Calculated properties

## Ag₃TeF (space group No. 146)
AK13 results
average high-frequency dielectric constant: 6.832
n∞ (orientational average): 2.614

## SrLiSb (space group No. 187)
PBEsol results
remark: doubtful
average high-frequency dielectric constant: 10.06
n∞ (orientational average): 3.171

## BaRhO₆I (space group No. 149)
LDA results
average high-frequency dielectric constant: 5.076
n∞ (orientational average): 2.253
extraordinary minus ordinary refractive index: -0.575

## Ca₂SnGeSe₄ (space group No. 10), -2.25% biaxial strain in the (001) plane
PBEsol results
remark: doubtful
average high-frequency dielectric constant: 10.56
n∞ (orientational average): 3.249